Cs2Tb2HfTe6 (C2/m)
functional: r2SCAN+rVV10
formation energy: -1.47 eV per atom

Fe2AgAl3 (P4/mmm)
functional: r2SCAN
formation energy: -0.15 eV per atom

Cu2AgZn8 (C2/m)
functional: r2SCAN
formation energy: -0.04 eV per atom

C22H24S2 (P-1)
functional: r2SCAN+rVV10
formation energy: -0.07 eV per atom

Bi4SnS7 (Cm)
functional: r2SCAN+rVV10
formation energy: -0.42 eV per atom

CsAuI6 (P-1)
functional: r2SCAN+rVV10
formation energy: -0.50 eV per atom

Ni5Al2Si (Pbam)
functional: r2SCAN
formation energy: -0.56 eV per atom

ScHf5N5 (C2/m)
functional: r2SCAN
formation energy: -1.82 eV per atom